Simulation summary

According to PBE+D3(BJ), a Sb-on-Sn substitution (Sb_Sn) in tetragonal tin monoxide (site fraction 1/16) has a density of states within about 0.4 eV of the Fermi energy of 0.067 states/eV per atom.
According to PBE+D3(BJ), HfNbS4 in P-3m1, #164 has a density of states within about 0.4 eV of the Fermi energy of 0.347 states/eV per atom.
According to PBEsol, a neutral Sc-on-Sn antisite (Sc_Sn) (next to 6 Ag and 3 Sc) in AgScSn in P31m, #157 (supercell size: 27 atoms) has a density of states within about 0.4 eV of the Fermi energy of 0.559 states/eV per atom.
According to rSCAN, a Nb-on-Zr substitution (Nb_Zr) (site 2 of 4) in C3N5Zr8 in Cmm2, #35 (12.5% Nb-doped) has a density of states within about 0.4 eV of the Fermi energy of 0.267 states/eV per atom.
According to PBE, CGeHfW in R3m, #160 has a density of states within about 0.4 eV of the Fermi energy of 0.359 states/eV per atom.
At the PBEsol level, In substituting for Cd in CdSiCTe in R3m (1 in 7) shows a density of states within about 0.4 eV of the Fermi energy of 0.198 states/eV per atom.
According to PBEsol, Sb substituting for Mo in Mo2CrN3 in P-6m2 (12.5% Sb) has a density of states within about 0.4 eV of the Fermi energy of 0.645 states/eV per atom.
According to PBE, a neutral interstitial O atom (O_i) in AgAu in R-3m, #166 (supercell size: 32 atoms) (remark: doubtful) has a density of states within about 0.4 eV of the Fermi energy of 0.276 states/eV per atom.